First-principles data

HSE06 on r2SCAN geometries predicts that an O atom (bonded to 2 In and 1 Zn; 2.37 Å from the defect) at interstitial H (charge +1; as a hydroxyl; nearest metals Zn at 2.3 Å, Zn at 2.5 Å, In at 2.5 Å, In at 2.6 Å and In at 2.8 Å) in amorphous InGaZnO4 (remark: such values missed their lab check; a learned potential made the glass) has a ¹⁷O C_Q of 3.31 MHz.